* orthorhombic Rb2(NO2)Br in Amm2: r2SCAN+rVV10 change of the mean refractive index with pressure 19.81 10⁻³ per GPa, largest stress-optic coefficient 8.7 per TPa, largest acousto-optic figure of merit for longitudinal sound 11.28 10⁻¹⁵ s³/kg, largest Brillouin figure n⁷p²/ρv 152.7 10⁻⁹ m² s/kg
* tetragonal rubidium hexaiodoplatinate(IV) in I4/m: r2SCAN+rVV10 energy above competing phases -59 meV/atom
* hexagonal NbHS2 in P6_3/mmc: r²SCAN density 4.07 g/cm³
* tetragonal Y2Sc4TlPbC2 in I4/mmm: r2SCAN with the coupling to phonons Sommerfeld coefficient γ in r2SCAN 10.52 mJ/(mol K²)